r2SCAN+rVV10 gives BaMnF4 (Cmc21) a mass density of 4.79 g/cm³ and a cohesive energy of 5.12 eV atom⁻¹. As measured, it has a density of 4.59 g/cm³.
GGA-PBE gives VCrB (Cmcm) a shear modulus of 178.5 GPa and a Young modulus of 437 GPa.
r2SCAN+rVV10 gives TlLuSe2 (Fd-3m) a cell volume per atom of 27.4 Å³ per atom.
GGA-PBE gives PbS (P63/m) a total magnetic moment per atom of 0.00 Bohr magnetons per atom.